Calculated properties

Within r²SCAN, an O atom (bonded to 2 Ga and 1 Zn; 3.60 Å from the defect) at interstitial H (charge +1; as a hydroxyl; nearest metals Zn at 2.5 Å, Ga at 2.5 Å, Zn at 2.5 Å, Zn at 2.6 Å and Ga at 2.8 Å) in amorphous gallium zinc oxide with an atomic Ga:Zn ratio of 1:1 (remark: not checked against measurements; a learned potential made the glass; includes a lasting rearrangement of the glass; without the cell's charged background, about 0.2 eV higher per unit of positive charge; with the core hole its sign may differ) is found to have an initial-state O 1s binding-energy shift (relative to its element's mean in the defect-free film) of -0.48 eV and an initial-state O 1s binding-energy shift (relative to the same atom without the defect) of -0.01 eV.
A Ga atom (bonded to 4 O; 3.82 Å from the defect) at an O vacancy (charge 0; the missing O was bonded to 3 In and 1 Zn; nearest metals Zn at 1.9 Å, In at 1.9 Å, In at 2.1 Å, In at 2.3 Å and Ga at 3.3 Å) in amorphous phase of In-Ga-Zn-O with 2:1:3 cation stoichiometry was studied in LAK on r²SCAN geometries (remark: such values missed their lab check; a learned potential made the glass), where its quadrupole coupling C_Q of ⁷¹Ga equals -13.2 MHz.
The V_Ta–F complex in AlTa2C (P63/mmc, no. 194) was studied in r²SCAN (remark: not checked against measurements), where its log10 of the vacancies per host atom needed to trap half of the F (100 °C) equals -12.6, its log10 of the vacancies per host atom needed to trap half of the F (400 °C) equals -7.2 and its log10 of the vacancies per host atom needed to trap half of the F (800 °C) equals -4.7.
The reaction Si-Si + HCl → Si-Cl + H-Si of one molecule with one Si-Si bond in a-SiO_x with x = 1.5 (simulation cell: Si44O66) (at one 2.3 Å bond picked for a low transition state, with the attacked Si bonded to 2 O and 2 Si, and the leaving Si to 3 O and 1 Si at angles of 107°, 108° and 116° to the bond) was studied in r²SCAN on r²SCAN+rVV10 geometries (remark: barely checked against measurements; the glass is a bond-switching model; other bonds change too; probably about 0.2 eV too low, to judge by coupled cluster on molecules), where its transition-state energy (relative to the free gas and the empty glass) equals 0.98 eV and its activation barrier (from the molecule's lowest state beside the bond) equals 1.13 eV.
Within r²SCAN-D4//ωB97X-D3(BJ), the gas-phase ligand-exchange reaction W(CH3)3F3 + Al(CH3)3 → W(CH3)4F2 + Al(CH3)2F (remark: not checked against measurements) is found to have a transition-state enthalpy at 298 K (relative to the separated reactants, singlet path, step 1 of 2) of -52.4 kJ/mol.
Within LAK on r²SCAN geometries, MgZnO2 (Pmc21) with 12.5% of the Zn sites occupied by In (2.6×10²¹ cm⁻³) (ordered alloy, periodic array of neutral dopants, at the undoped r2SCAN lattice, no spin-orbit coupling) (remark: not checked against measurements) is found to have a dopant scattering potential for electrons (rms matrix element times cell volume, between states 0.96 Å⁻¹ apart and 1.88 eV from the band edge) of 120 eV Å³.
Ar migration by the interstitial mechanism in TaN (P-62m) (on the way Ar takes a site of N and pushes that atom out, in the fastest direction, along [001]) was studied in RPBE + harmonic transition-state theory on rescaled r²SCAN geometries and vibrations (remark: not checked against measurements; the small cell strains the interstitial, raising its energy; the small cell strains the saddle, raising its energy; one saddle of the network is mostly a move of host atoms, with an assumed prefactor; a lower path may have been missed; most of the impurity would be trapped at vacancies, so a measured diffusivity would be lower), where its log10 of the diffusivity in m²/s (100 °C) equals -44.3, its log10 of the diffusivity in m²/s (400 °C) equals -27.0, its log10 of the diffusivity in m²/s (800 °C) equals -19.0, its activation energy of diffusion (Arrhenius slope at 400 °C) equals 2.88 eV and its log10 of the diffusion prefactor D0 in m²/s (400 °C) equals -5.5.
Within DD-r²SCAN, the aluminum–oxygen complex (Al_Ga–O_i) in ZnGaInO4 (P2/m, no. 10) (with its cations ordered, net spin 0 μB at charge +2 and 1 μB at charge +1) is found to have a transition level above valence band (+2/+1) of 0.85 eV and a transition level below conduction band (+2/+1) of 3.23 eV.